Simulation summary

According to Boltzmann equation in PET-MAD (on a structure that the potential relaxed and DFT didn't), PtLi₂O₃ (space group C2/m, monoclinic) (temperature: 300) has a phonon mean free path at which the normalized cumulative κ_L reaches 0.5 (BTE with an MLFF, T = 300 K) of 13.4 nm. Measurements on Rh2O3 (R-3c) find a band gap of 1.4 eV (I). At the DD-r2SCANH with spin-orbit coupling level, corundum-type Rh₂O₃ shows a calculated VBM–CBM gap of 1.7 eV. At the hybrid DFT (HSE06) level, ordered K₀.₅Li₀.₅Br (space group Cmcm, orthorhombic) shows a calculated VBM–CBM gap of 5.6 eV. According to r2SCAN+rVV10, Zr₂MnCs₄Cl₁₂ (space group P3m1, trigonal) has a cell volume per atom of 29 Å3/atom. According to DFT (PBEsol), Zn₃Pd₂Ca (space group P6/mmm, hexagonal) (wavelength: 532, thickness: 10) has a CIE 1976 colour parameter b* of 19, a chroma of 19, an α_sol (flat surface) of 30 %, a light transmittance τ_v of a layer of thickness 10 nm under daylight illumination of 48 %, a photon-energy span of the hyperbolic band of 0.00 eV and a ΔR between polarizations at 532 nm of 34 points. At the DFT (r2SCAN) level, wolframite-type TaGaO₄ (temperature: 300, grain: 20) shows a four-phonon scattering rate of heat-carrying phonons normalized to their total rate at room temperature (Boltzmann equation, r2SCAN functional) of 3 % and a Λ_50 at room temperature (phonon BTE, r2SCAN) of 38.9 nm. According to r2SCAN+rVV10, HgZn2Se2Br2 (space group P-4m2) has a net magnetic moment μ of 0.0 Bohr magnetons per atom. According to r2SCAN+rVV10, CrHgF₈ (space group Cmmm, orthorhombic) has a cell volume per atom of 13 Å3/atom. In experiments on Mg2Si (fluorite, Fm-3m), the density is 1.95 g/cm³ (calculated from lattice constant). At the DFT (r2SCAN) level, Ni2In-type Mg₂Si shows a crystallographic density D_x of 2.29 g/cm³, an energy above the convex hull of competing phases of 203 meV atom⁻¹, an energy of cohesion of 2.70 eV atom⁻¹ and a D(E_F) of 0.25 per eV per atom. At the r2SCAN+rVV10 level, ReLaN₃ (space group Pm3̄m, cubic) shows a net magnetic moment μ of 0.0 Bohr magnetons per atom. At the strained cells' stresses (r2SCAN) level, 3R β-CuSCN (temperature: 300, bands: hse06, carriers: holes, doping: 19) shows a longitudinal elastic modulus (AMSET input) of 75 GPa. According to DFT (r2SCAN), Ni₃S₈ (space group R3̄, rhombohedral) (wavelength: 633, thickness: 200) has a CIE 1976 colour parameter b* of 7, a chroma of 7, an α_sol (flat surface) of 62 %, a light transmittance τ_v of a layer of thickness 200 nm under daylight illumination of 0.0 %, a photon-energy span of the hyperbolic band of 0.00 eV and a ΔR between polarizations at 633 nm of 8 points. At the DFT (PBEsol) level, TaAlTe (space group P4/nmm, tetragonal) shows a cell volume per atom of 19 Å3/atom. At the rev-vdW-DF2 level, Mg₂Na₂KH₇ (space group I4/mmm, tetragonal) shows a crystallographic density D_x of 1.54 g/cm³ and an energy above the convex hull of competing phases of 15 meV atom⁻¹. At the phonons alone in r2SCAN, at 300 K level, Ni2TiAl (space group Fm-3m) shows a r2SCAN electron mean free path at room temperature of 2.5 nm. According to r2SCAN+rVV10, Cs2ZrSnTe4 (space group P2/m) has a heat of formation of -1.0 eV atom⁻¹.